* AsFe₅Sb₃ in Imm2, orthorhombic: PET-OMat-S (machine-learned potential) bulk modulus K 91 GPa
* titanium nickel phosphide Ti₄Ni₂P₃ in Amm2, orthorhombic, (010)-oriented surface, 10.7 Å slab: PBEsol density of states N(E) averaged over approximately EF ± 0.2 eV 0.688 states/eV per atom
* Cd₆STe₅ in P3m1, trigonal, Ag_Cd (site 4 of 6), 1 in every 18 substituted: DD-r2SCANH calculated gap between the highest occupied and lowest unoccupied levels 0.000 eV
* Pb₃S₂Sn₂Te₃ (010) surface in Cm, monoclinic, 4.4 Å slab: HSE06 CBM depth below vacuum 3.21 eV
* strontium tin oxide Sr₂SnO₄ in P4₂/ncm, tetragonal, Ir_Sr, 1 in every 8 substituted: vdW-DF2 net spin magnetization integrated over the cell 1.001 Bohr magnetons, max. atomic spin moment ms 0.612 Bohr magnetons
* strontium platinum palladium oxide SrPtPdO₆ in P312, trigonal: PBEsol lowest q = 0 optical phonon frequency ν_opt (minus sign if imaginary) 120.0 cm⁻¹
* strontium bismuth sulfide Sr₃BiS₄ in I4/mmm, tetragonal, (100)-oriented surface, 15.0 Å slab: r2SCAN+SOC calculated band gap 0.00 eV
* yttrium tantalum nitride Y₄TaN₅ in I4, tetragonal, (110)-oriented surface, 10.5 Å slab: HSE06 calculated band gap 0.00 eV
* ordered In₀.₅Ga₀.₅N in Cc, monoclinic, In_Ga⁰ (site 1 of 2), 32-atom supercell, referenced to the pure elements: N12 (remark: doubtful: it includes the strain energy of another functional's geometry) energy of formation 1.22 eV
* lanthanum yttrium oxide La₃Y₅O₁₂ in Pm, monoclinic: r2SCAN volume per atom 13.9 Å3/atom
* BaCdAsF in P4/nmm, (100) surface, 10.9 Å film: PBEsol avg. NN distance rNN 2.624 Å, z_max − z_min of the slab's atomic positions 9.070 Å, minimum distance between any two atoms 2.525 Å
* antifluorite GeMg₂ in Fm3̄m, cubic, P_Mg, 1 in every 16 substituted: PBEsol+SOC (remark: doubtful) net spin magnetization integrated over the cell 0.326 Bohr magnetons, max. atomic spin moment ms 0.060 Bohr magnetons, maximum absolute local orbital moment 0.004 Bohr magnetons
* hexagonal B₂V, Mo_V, 1 in every 8 substituted: PBEsol energy of substitution 1.39 eV
* YRuPO in P4/nmm: HSE06 density of states N(E) averaged over approximately EF ± 0.4 eV 0.209 states/eV per atom
* ordered Si₀.₅Ge₀.₅ (100) surface in Fmmm, orthorhombic, slab thickness 13.7 Å, H-passivated: HSE06 calculated minimum direct band gap 1.453 eV
* IrSiTe in P2₁/c, monoclinic: HSE06 ΔEf -0.68 eV per atom
* gallium aluminum selenide GaAlSe₃ in C2/m, monoclinic: PBEsol+D3(BJ) (remark: doubtful: it includes the strain energy of another functional's geometry) ΔEf -0.55 eV per atom
* La6Sc3CoPt5 in Pm, middle pair: r2SCAN+SOC density of states N(E) averaged over approximately EF ± 0.4 eV 0.911 states/eV per atom
* calcium zinc silicide CaZnSi in P6₃/mmc, hexagonal, v_Ca⁰, 54-atom supercell, referenced to the pure elements: HSE06 (remark: doubtful: it includes the strain energy of another functional's geometry) energy of formation 3.24 eV
* AgFPbSe (100) surface in P4/nmm, tetragonal, 4.1 Å slab: MACE-MPA-0 (machine-learned potential) E_surf 0.26 J m⁻²
* FeIr2Rh in I4/mmm: HSE06 density of states N(E) averaged over approximately EF ± 0.2 eV 0.528 states/eV per atom, spin polarization near the Fermi level -6.97 %, max. atomic spin moment ms 3.571 Bohr magnetons
* intermetallic Ti₂Pt₂InBi (110) surface in I4̄2d, tetragonal, 4.4 Å slab: r2SCAN CBM depth below vacuum 4.13 eV
* ordered Sc₀.₂In₀.₈N in Cm, monoclinic: PET-OMAD-S (machine-learned potential) shear modulus (VRH average) 47.13 GPa, aggregate Young's modulus Y (VRH) 126.4 GPa, isotropic Poisson ratio (VRH) 0.341, longitudinal sound speed in the polycrystalline material 5.594 km/s, transverse elastic wave velocity in the polycrystal 2.745 km/s, ΘD (elastic) 370.1 K
* yttrium sulfide Y₈S₇ in I4/mmm, tetragonal, Zr_Y (6-fold site), 1 in every 16 substituted: r2SCAN calculated gap between the highest occupied and lowest unoccupied levels 0.000 eV
* francium aluminum germanide FrAlGe in P4/nmm, tetragonal, (100)-oriented surface, 10.8 Å slab: TASK (remark: doubtful: the average over energy may be far from the value at the Fermi level itself, and can even change the other way) density of states N(E) averaged over approximately EF ± 0.2 eV 0.100 states/eV per atom
* LaAl3Si in I4mm, neutral Al vacancy (4-fold site), 25-atom cell: r2SCAN average outward displacement of the defect's nearest neighbors -0.133 Å, maximum change in position of a host atom 0.244 Å
* intermetallic Sc₄Ru₂NiGa in R3̄m, rhombohedral, Y_Sc (next to 3 Ga, 1 Ni, 4 Ru and 6 Sc), 1 in every 16 substituted: PBEsol density of states N(E) averaged over approximately EF ± 0.4 eV 0.546 states/eV per atom
* zirconium platinum germanide Zr₂PtGe in P2₁/m, monoclinic, (010)-oriented surface, 7.8 Å slab: vdW-DF3-opt1 E_vac − EF 4.03 eV
* CSi₂ in I4₁/amd, tetragonal: EV93 density of states N(E) averaged over approximately EF ± 0.4 eV 0.160 states/eV per atom
* intermetallic Pd₅Ag₄Zn in P4/mmm, tetragonal, v_Ag⁰ (site 2 of 2), 40-atom simulation cell: r2SCAN average outward displacement of the defect's nearest neighbors -0.039 Å, maximum change in position of a host atom 0.079 Å
* Sc5Ru4Au in P4/mmm: HSE06 (remark: doubtful: it includes the strain energy of another functional's geometry) ΔEf -0.80 eV per atom
* Ni8Cu in I4/mmm: SOGGA calculated band gap 0.00 eV